Calculated properties

formula & space group & method & electron effective mass m_n* (density of states) [mₑ] & CB effective density of states at 300 K [cm⁻³] & CB1–CB2 separation [eV] & m_h [mₑ] & hole DOS mass m_dh [mₑ] & effective DOS N_v (T = 300 K) [cm⁻³] \\
\hline
triclinic C₉H₁₄N₃O₁₀S₃Sm & P-1 & r2SCAN+rVV10 & 7.8 & 5.5e+20 & 0.01 & 8.5 & 7.3 & 5e+20 \\